DFT results

Task: estimate the r2SCAN result for Be2Ga2O5 (Ima2).
Answer: static dielectric constant 14

Task: estimate the a model fitted to full electron-phonon transport (PBEsol, on bands fitted to HSE06's, with spin-orbit coupling) result for Bi2Cs3In (Ibam).
Answer: maximum p-type power factor 7 μW/(cm K²)

Q: What does r²SCAN+rVV10 give for BaF6Te (P2_12_12_1)?
A: The ΔHf is -3.1 eV per atom.

Q: What does r²SCAN+rVV10 give for Ga4GeSb2Se (I-42m)?
A: The bulk elastic modulus is 58 GPa.

Q: What does DD-r²SCANH with spin-orbit coupling give for CN2Si2Zn (I-4m2)?
A: The calculated electronic band gap is 3.8 eV.

Task: estimate the r2SCAN result for CoGa2S4 (I-4).
Answer: atomic volume 21 Å^3/atom

Task: estimate the PBEsol result for the MoTcW2 (211) surface (Fm-3m).
Answer: surface energy σ 3.4 J/m²

Q: What does perturbation theory (r²SCAN) give for tetragonal O4Pb3?
A: The ε∞ (AMSET input) is 5.3.

Task: estimate the r²SCAN+rVV10 result for AuIn3Te5 (R3).
Answer: net spin moment 0.0 μ_B/atom

Task: estimate the DD-RSH-CAM result for Be3MgO4 (Pmn2_1).
Answer: calculated electronic band gap 9.9 eV

Q: What does r²SCAN+rVV10, without spin-orbit coupling, averaged at 300 K, over all directions give for CuLuTe4Zn2 (R3m)?
A: The average effective mass of holes is 0.39 m0.

Q: What does Boltzmann equation in the hybrid HSE06 give for CuGdO2 (P6_3/mmc) (temperature: 300) (remark: without scattering by spins)?
A: The average κL at 300 K (HSE06, BTE) is 19.99 W/(m K) and the κL along the lowest-κL direction (HSE06, 300 K) is 17.9 W/(m K).